First-principles data

Within r2SCAN on r2SCAN+rVV10 geometries, a free-standing (001) film of 6 cation layers cut from polar orthorhombic (Pca21) HfO2 (polar axis c, 1×2 cell, with 2 × (OH⁻ added on the positive face and H⁺ added on the negative face), doped with 2 N for O and 1 O vacancy per 52 Å² cell, dopants in the outermost cation layer at the polarization's negative face) (remark: not checked against measurements) is found to have a reaction energy for N doping by NH3 with H2O given off of 1.972 eV per N. the gas-phase dissociative ionization e⁻ + MnEt(CO)5 → Mn(CO)5⁺ + C2H5 + 2 e⁻ was studied in r2SCAN-D4//ωB97X-D3(BJ) (remark: not checked against measurements), where its minimum energy thermochemically required for the reaction at 0 K equals 9.48 eV. the gas-phase abstraction by NH2 from the nickel complex Ni(tmeda)Cl2, yielding Ni(CH3N(CH2)CH2CH2N(CH3)CH3)Cl2 and NH3 (tmeda: tetramethylethylenediamine) was studied in ωB97M-V//ωB97X-D3(BJ) (remark: this method missed its lab check on transition metals' reaction enthalpies; spin-contaminated), where its H(products) − H(reactants) at 298 K equals -91.8 kJ/mol, its reaction Gibbs energy Δ_rG at 100 °C and 1 bar equals -91.1 kJ/mol, its reaction Gibbs energy Δ_rG at 200 °C and 1 bar equals -90.8 kJ/mol, its reaction Gibbs energy Δ_rG at 300 °C and 1 bar equals -90.4 kJ/mol and its reaction Gibbs energy Δ_rG at 400 °C and 1 bar equals -89.9 kJ/mol. Mg-site Cr in ordered Mg0.5Zn0.5O in #26 (ordered phase of the alloy) was studied in r2SCAN, where its Bader charge on Cr for defect charge state q = +3 equals 2.11 e, its Bader charge on Cr for defect charge state q = +2 equals 2.00 e, its Bader charge on Cr for defect charge state q = +1 equals 1.79 e and its Bader charge on Cr for defect charge state q = 0 equals 1.42 e. the polar Pca2₁ phase of HfO2 with 3.12 cat.% Sc and 3.12 cat.% P (zero stress, one Hf30ScPO64 SQS supercell, coherent switching path through the t-phase) was studied in r2SCAN (remark: not checked against measurements; the tetragonal structure is distorted), where its polarization switching barrier equals 51.7 meV per formula unit, its relative energy of the reversed state (initial state = 0, dopants not redistributed) equals -0.8 meV per formula unit and its switched charge density along c divided by two (P_s) equals 46.2 μC/cm². The reaction F* + SiF3* → SiF4 (ligand's removal by a reducing agent's fragment; following SiF4 → SiF3* + F*; the grafted Si is bonded to one Al of the surface) on unpassivated Al(111) surface (in-plane supercell area 1.10 nm²) was studied in RPBE//r2SCAN+rVV10 (remark: not checked against measurements; other bonds change too; the reference surface isn't in its lowest form), where its E_a,rev (from adsorbed products) equals 0.36 eV. The band of the wag of NH2 bonded to Hf (mixed with the torsion of NH2 bonded to Hf; 3 modes per cell) at the reacting site after the step N-HfCl(NH2)2* + NH3 → N-Hf(NH2)3* + HCl (earlier: HfCl4 binds at N-H and loses Cl as HCl, then NH3 replaces the grafted group's Cl with NH2, releasing HCl (twice)) on β-Si3N4(0001) surface terminated with 6.0 NH2 and 6.0 NH per nm² (1.5 nm² per periodic cell) was studied in PBEsol (remark: not checked against measurements; the product may have lower forms; less sure, as it couples to atoms that were held; rough, from few k-points), where its integrated IR absorption intensity per cell, summed over both in-plane polarisations equals 330 km/mol. A Ni interstitial in zircon-type HfSiO4 was studied in r2SCAN with HSE06 band edges (remark: a lower state may be missing; such peaks were too low in GaN), where its peak emission energy E_em for electron capture at charge +2 (if radiative) equals 2.38 eV. Within r2SCAN, Eu-substituted polar orthorhombic ZrO2 with Eu on 6.25% of cation sites and 1.56% of the O sites vacant to compensate it (mechanically free, single Zr30Eu2O63 SQS, monodomain, long axis as 1, polarization as 3, sign of P taken from the fluorite reference) (remark: not checked against measurements) is found to have a stiffness coefficient C44 of 73 GPa, a stiffness coefficient C55 of 71 GPa and a stiffness coefficient C66 of 105 GPa. Within r2SCAN+rVV10, a surface W atom (bonded to 10 W, and to Cl and Ti of the adsorbate; 0.1 Å above the adsorbate-free surface's top heavy atom; one of 3 alike) beside the adsorbed product of the step TiCl4 → TiCl3* + Cl* on uncovered (110) face of tungsten (coverage 0.88 × 10¹⁴ cm⁻²) (remark: the product may have lower forms) is found to have a shortest W-W bond distance of 2.71 angstrom, a largest bond length d(W–W) of 3.24 angstrom, a W–Cl bond length to the adsorbate of 2.51 angstrom and a W–Ti bond length to the adsorbate of 2.97 angstrom. aqueous-phase silicon–nitrogen bond scission by two HF in silicon nitride modeled as the Si(NH2)F2-N(SiH3)2 cluster (with 3 extra waters treated explicitly, 1 mol L⁻¹ preassembled etchant, via an associative path other than the lowest path identified) was studied in LC-ωPBE-D3(BJ)/SMD//B3LYP-D4 (remark: this method missed its lab check; rough, as a constrained structure stands in for a saddle; ωB97M-V's Si-N barriers are far below those from measured etch rates), where its activation free energy at 25 °C (largest rise from the reactants or any earlier minimum) equals 43.0 kJ/mol. Within PBEsol ΔSCF on HSE06 geometries, a Si atom (bonded to 4 C at 1.87 to 1.90 Å; 5.8 Å from the defect's centre; 6.4 Å into the 4H-SiC from the interface at the C face (000-1) of 4H-SiC) at interstitial H (charge +1; 4.5 Å into the 4H-SiC from the interface at the Si face (0001) of 4H-SiC) in a stack of SiO2 on the polar planes of SiC (4H polytype, model 3) (remark: atoms' shifts narrowly missed their lab check; one small model of the interface; the frozen core made Si's shifts 12% too large in test molecules) is found to have a Si 2p chemical shift relative to the same atom in the absence of the defect of 0.25 eV, an initial-state Si 2p binding energy shift relative to the same atom in the defect-free structure of 0.26 eV and a core-hole screening contribution to the Si 2p shift with respect to the same atom in the absence of the defect of -0.01 eV. Within RPBE, Sn_Co at the Si-terminated CoSi2(111)/β-Si3N4(0001) coincidence interface (interfacial solute density of one atom per 0.49 nm², 4:1 surface cells in coincidence at 0°, Si3N4 side strained by -1.2% and -1.2%) (remark: not checked against measurements; an idealized interface, with no sites tried inside the Si3N4; depends on the coverage, as the cell is narrow) is found to have a solute segregation energy to the energetically preferred site from a substitutional site in bulk CoSi2 (negative if bound) of -1.47 eV. Within ωB97M-V/C-PCM//B3LYP-D4, SiGe cluster model Ge(SiH3)(OH)2-H undergoing Ge-H oxidation by H2O2 in water (explicit solvation by 3 extra waters, 1 molar etchant, oxidation in more than one elementary step) (remark: this method missed its lab check; the change with temperature is unreliable; ωB97M-V's barriers for Ge and SiGe are far above those from measured etch rates) is found to have a log10 of the pseudo-first-order Eyring rate constant per bond in s⁻¹ at 80 °C and 1 mol/L etchant of -10.5. substitutional silicon (Si_Hf) near the interface in an amorphous HfO2-on-In3GaZn2O8 stack, both layers amorphous (within a-HfO2, 2.5 Å beyond interface 1, first shell of 8 O) was studied in HSE06 (remark: one site in one model; this method missed its lab check), where its isotropic O-17 hyperfine coupling constant of the atom with the largest spin density, charge state +1 equals -86.7 MHz. Intact adsorbed Si(OEt)4 on TaN(100) (cubic, clean, distorted) (coverage 0.65 × 10¹⁴ cm⁻²) was studied in r2SCAN on r2SCAN+rVV10 geometries (remark: the thin slab distorts; the surface is metastable, as it has a lower form), where its work function with the adsorbate present equals 2.43 eV. O-site S in ordered Hf0.5Zr0.5O2 in #7 (polar orthorhombic phase, Hf and Zr in alternate (001) planes, charge -1, spin 1/2, on the O site with 1 Hf and 2 Zr at a mean 2.11 Å, about C1 symmetry, nucleus: Hf with 7 O at 2.03 to 2.27 Å, 3.42 Å from the atom with the most spin) was studied in r2SCAN on HSE06 geometries, where its atomic spin population (Voronoi partitioning) equals 0.011 electrons. Within optB88-vdW on rev-vdW-DF2 geometries, an ordered monolayer of the sulfonic acid C6H6O3S (R-SO3H → RSO3* + H*, R = phenyl, H* on a surface anion) on rutile GeO2, clean (110) surface (surface density 4.2 molecules per nm², 3 in each cell) (remark: this kind of calculation missed its lab check; sensitive to the slab's thickness; such changes were mostly too negative; not every molecule is bonded to the surface; protons moved, so the layer isn't quite the equation's product) is found to have a work function change upon coating (vacuum level shift, no band bending) of -2.60 eV. Within LDA on r2SCAN+rVV10 geometries, a Pca2_1 Hf0.5Zr0.5O2 (100) slab in vacuum (6 cation layers) (polarization along c, layer-ordered Hf/Zr, 1×2 surface cell, clean faces, 2 Dy on Hf sites and 1 O vacancy per 51 Å², dopants in the second cation layer on the side whose vacuum level was lower in the undoped film) (remark: the same calculation in r2SCAN+rVV10 missed its lab check; the doped film is only metastable; the doped film is only metastable with the dopants in the middle; includes a rearrangement of a face with the dopants in the middle) is found to have a segregation energy of dysprosium relative to the middle of the film, negative if favourable of -0.090 eV per Dy. Al(N(CH3)2)3(g) + N2H4(g) → Al(N(CH3)2)2(NH2NH)(g) + HN(CH3)2(g) was studied in ωB97M-V//ωB97X-D3(BJ) (remark: this method missed its lab check on activation energies; the saddle lies below the separated products; a lower saddle may exist), where its enthalpic barrier at 298 K from infinitely separated reactants along the singlet reaction path equals -24.4 kJ/mol. the gas-phase ligand exchange Ru(acac)2(CO)2 + SiH2I2 → Ru(acac)I(CO)2 + SiH2IOC(CH3)(CHC(CH3)(O)) (acac: acetylacetonate) was studied in PBE0-D3(BJ)//ωB97X-D3(BJ) (ωB97X-V for some structures) (remark: not checked against measurements), where its enthalpic barrier at 298 K from infinitely separated reactants along the singlet reaction path equals 56.8 kJ/mol. Mo_i in amorphous MgAl2O4 (charge 0 e, most stable site in each amorphous cell, cell-averaged) was studied in r2SCAN (remark: this method missed its lab check; a learned potential made the glass), where its separation of the molybdenum atom from its closest neighbor equals 2.08 angstrom. Within r2SCAN, Ni_i in amorphous Y2O3 (total charge +2, E_F halfway between the band edges, sample mean over cells with the metal at each cell's lowest-energy site) (remark: not checked against measurements; a learned potential made the glass; the glass settled further in some cells) is found to have a solution energy relative to bulk Ni of 1.31 eV and a solution energy referenced to the isolated Ni atom of -3.28 eV. Within r2SCAN+rVV10 on r2SCAN geometries, Ru_i in amorphous Ge2As3Se5 (charge 0 e, most stable site in each amorphous cell, cell-averaged) (remark: not checked against measurements; a learned potential made the glass; the guest binds to a flaw of the glass in some cells; the glass settled further in some cells) is found to have a solution energy relative to bulk Ru of -0.01 eV and a solution energy referenced to the isolated Ru atom of -6.68 eV. Within r2SCAN on r2SCAN+rVV10 geometries, one N2 molecule in LaAlO3 in non-crystalline form (remark: not checked against measurements; a learned potential made the glass; in some cells a lower path may be missing, or the gas only turns or shifts at the saddle, or one of the path's saddles is unconfirmed, so the barrier may be too low, or what the saddle joins is unconfirmed, or the barrier is only a lower bound for its path, or counted from a lower form of the glass, or the top is approximate, as no saddle converged) is found to have an energy barrier for diffusion along the easiest path through the glass (highest point minus lowest-energy site, median of 5 supercells) of 2.33 eV. Within r2SCAN molecular dynamics, the recoil ejection of AlF from the surface of α-Al2O3(0001) slab with O exchanged for 2 F at a density of 5.1 per nm², starting from the clean surface (outward-normal kick to the whole AlF group incl. shared ligands, 2 Al-O, 2 Al-F and 1 F-Al bonds to the surface, Al 1.70 Å below the highest atom, 1.37 nm² cell, 0 K, one trajectory, 16.07 eV recoil, departing fragment = kicked atoms plus ligands that stayed on them, minus any that broke away) is found to have a m_sph of the departing fragment at t = 6.69 fs of 0.00 μ_B, a m_sph of the departing fragment at t = 14.1 fs of 0.00 μ_B, a m_sph of the departing fragment at t = 24.62 fs of 0.00 μ_B, a m_sph of the departing fragment at t = 35.84 fs of 0.26 μ_B, a m_sph of the departing fragment at t = 49.77 fs of 0.32 μ_B and a m_sph of the departing fragment at t = 63.32 fs of 0.30 μ_B. Within r2SCAN, an In atom (bonded to 6 O; 3.08 Å from the defect) at an O vacancy holding two H (charge 0; as two H on metals; the missing O was bonded to 4 In; nearest metals In at 2.0 Å, In at 2.2 Å, In at 2.3 Å, In at 2.4 Å and In at 3.3 Å) in am-In2O3 (remark: such values missed their lab check, which had only other elements; a learned potential made the glass) is found to have a ¹¹⁵In quadrupole coupling C_Q (eQV_zz/h) of -125 MHz and a η_Q of 0.74. Within harmonic transition-state theory on r2SCAN+rVV10//rev-vdW-DF2, the elementary step Al(CH3CH(CH2)CH3)3Cl(ads) → Al(CH3CH(CH2)CH3)3(ads) + Cl(ads) on ZrAl3(110) (D0₂₃ structure, Al termination) (remark: the same calculation in rev-vdW-DF2 missed its lab check on barriers; a reactant or product has no intact minimum) is found to have a lg(k_fwd/s⁻¹) at 200 °C of 7.7, a lg(k_fwd/s⁻¹) at 300 °C of 8.7 and a lg(k_fwd/s⁻¹) at 400 °C of 9.4. An N atom (bonded to 2 C and Zr; accepting an H bond from O; one of 4 alike) of intact adsorbed Zr(NMe2)4 on (0001)-oriented 4H-SiC with a single OH attached to every outermost silicon atom (coverage 1.02 × 10¹⁴ cm⁻²) was studied in r2SCAN ΔSCF on r2SCAN+rVV10 geometries (remark: not checked against measurements; an idealized termination; at best metastable, as a reacted form is lower), where its N 1s binding energy shift with respect to N bound to 2 C and one Zr in gas-phase TDMAZr equals -0.21 eV, its ΔE_initial(N 1s) relative to N bonded to 2 C and Zr in Zr(NMe₂)₄(g) equals 0.75 eV and its final-state effect in the N 1s core-level binding energy shift with respect to N coordinated to 2 C and Zr in gas-phase TDMAZ equals -0.96 eV. gaseous HfF2Cl2 (name: dichlorodifluorohafnium) was studied in binary-encounter-Bethe (BEB) theory on G0W0 levels//ωB97X-D3(BJ) (remark: not checked against measurements), where its Maxwellian-averaged ionization rate coefficient at an electron temperature of 2 eV equals 1.2e-16 m³/s, its Maxwellian-averaged ionization rate coefficient at an electron temperature of 3 eV equals 1.4e-15 m³/s, its Maxwellian-averaged ionization rate coefficient at an electron temperature of 5 eV equals 1.2e-14 m³/s and its Maxwellian-averaged ionization rate coefficient at an electron temperature of 10 eV equals 7.4e-14 m³/s. Within r2SCAN on r2SCAN+rVV10 geometries, a surface Ge atom (bonded to 3 Ge, and to C of the adsorbate; 0.4 Å below the adsorbate-free surface's top heavy atom) beside the adsorbed product of the step AlMe3 → AlMe2* + Me* on bare Ge(100) in the p(2×2) buckled-dimer reconstruction (coverage 0.78 × 10¹⁴ cm⁻²) (remark: the product may have lower forms) is found to have a Bader charge on Ge in the ground state of 0.42 e and a QTAIM charge of Ge in the presence of the core hole, including the hole's charge of 0.10 e. Within ωB97M-V/SMD//B3LYP-D4, the Si–N bond-breaking reaction between H2PO4⁻ and a cluster mimicking silicon nitride (Si(NH2)(OH)2-N(SiH3)2) under aqueous conditions (microsolvated by 3 extra waters, 1 mol/L etchant, associative route) (remark: this method missed its lab check; probably overstates the barrier, as another protonated group would leave first; ωB97M-V's Si-N barriers are far below those from measured etch rates) is found to have an activation free energy at 25 °C (largest rise from the reactants or any earlier minimum) of 39.7 kJ/mol and a log10 of the pseudo-first-order Eyring rate constant per bond in s⁻¹ at 25 °C and 1 mol/L etchant of 5.8.